DFT results

Within RPBE, B substituting for Si at the coincidence interface of Si-terminated NiSi2(111) with O-terminated α-quartz SiO2(0001) (one solute atom per 0.88 nm², matched at 7:4 surface cells, rotated by 19.1°, SiO2 strained by 2.4% and 2.4%) (remark: not checked against measurements; an idealized interface, with no sites tried inside the SiO2; the partner has distorted) is found to have a segregation energy from a substitutional site in bulk NiSi2 (negative if bound) (most stable site) of -1.09 eV.

Within r2SCAN, sulfur substituted for silicon at the coincidence interface between silicon-terminated NiSi₂(111) and tantalum-terminated WC-structured TaN(0001) (substituting on the most open Si site, one solute atom per 0.88 nm², matched at 7:12 surface cells, rotated by 10.9°, TaN strained by -1% and -1%) (remark: not checked against measurements; an idealized interface, with no sites tried inside the TaN) is found to have a segregation energy from a substitutional site in bulk NiSi2 (negative if bound) of -0.96 eV.